At the DFT (LDA) level, Na2HCl (space group P4/mmm) shows an elastic constant C13 of 10.76 GPa, an elastic constant C33 of 63.29 GPa, an elastic constant C44 of 13.75 GPa, a Poisson's ratio (Hill average) of 0.237, a longitudinal speed of sound in a polycrystal of 5.315 km/s and a transverse speed of sound in a polycrystal of 3.120 km/s.